Computed values

crystal	space group	system	theory	remark	me* [m0]
Hg3BeS4	I-42m	-	N12	-	0.10
Sn2S3Se	Cm	sheet, 2 layers	rev-vdW-DF2	doubtful	0.38
SrMgO2	P3121	-	WC	-	0.37
KHI2	I4/mcm	-	r2SCAN	doubtful: two programs disagree under PBEsol	0.77
ZnSn4MgO6	Cm	-	rVV10	-	0.59
Bi2AgO3F	P2_1/m	-	HSEsol+SOC	-	0.92
SnZrHf2S8	C2/m	-	BEEF-vdW	-	0.59
Li2K3CsSb2	Pm	-	r2SCAN	-	0.22
PtBa6S5	C2/m	-	HSE06	-	1.25
ScTeI	Pmmn	-	HISS	doubtful	0.55
CdAg2SiTe4	I-42m	-	PBEsol	doubtful: the gap is so narrow that the bands may be inverted	0.04
Sb4In2SeS7Cl2	P1	-	PBEsol	-	0.23